{"formula": "the gas-phase ion-pair formation e⁻ + InCl2(NH2) → InCl2⁺ + NH2⁻ + e⁻", "xc": "CCSD(T)//ωB97X-D3(BJ)", "remark": "not checked against measurements", "thermodynamic threshold (T = 0 K) [eV]": 10.38}
{"formula": "gas-phase dissociative ionization e⁻ + Ga(NHMe)3 → Ga(NHMe)2 + NHMe⁺ (rearranged) + 2 e⁻", "xc": "B2GP-PLYP-D3(BJ)//ωB97X-D3(BJ)", "remark": "not checked against measurements", "thermodynamic threshold (T = 0 K) [eV]": 9.47}